Calculated properties

compound  theory  remark  result
oxygen vacancy in amorphous In–Ga–Zn–O (In:Ga:Zn = 3:1:1)  r²SCAN + transition-state theory  a learned potential made the glass; not checked against measurements  standard deviation over samples of the activation energy of the defect's diffusivity at charge +2, 100 to 400 °C 0.19 eV
interstitial H in amorphous In-Ti oxide (In:Ti = 5:1)  HSE06 + transition-state theory with r²SCAN prefactors  a learned potential made the glass; the activation energy is too high, to judge by measurements on In-Ga-Zn oxides  standard deviation over samples of the activation energy of the defect's diffusivity at charge +1, 100 to 400 °C 0.16 eV
interstitial H in amorphous In-Si-O with an In/Si atomic ratio of 5/1  DD-PBE0 + transition-state theory with r²SCAN prefactors  a learned potential made the glass; the activation energy is too high, to judge by measurements on In-Ga-Zn oxides  standard deviation over samples of the activation energy of the defect's diffusivity at charge +1, 100 to 400 °C 0.18 eV
an O vacancy in amorphous In-Zn oxide (In:Zn = 1:1)  DD-PBE0 + transition-state theory with r²SCAN prefactors  a learned potential made the glass; not checked against measurements  standard deviation over samples of the activation energy of the defect's diffusivity at charge +2, 100 to 400 °C 0.15 eV